Calculated properties

Task: estimate the RPBE result for monoclinic Al$_{2}$SiO$_{5}$ in C2/c, monoclinic (remark: doubtful: it includes the strain energy of another functional's geometry).
Answer: ΔE relative to P$\bar{1}$ 75.10 meV atom⁻¹

Task: estimate the PBEsol result for eta2-AlCu in C2/m (remark: doubtful: it includes the strain energy of another functional's geometry).
Answer: ΔE relative to P$\bar{1}$ -0.77 meV atom⁻¹